[r²SCAN] cubic NaCo3Ru4O12 (sodium cobalt ruthenium oxide) (No. 204): atomic volume = 10.1 Å^3/atom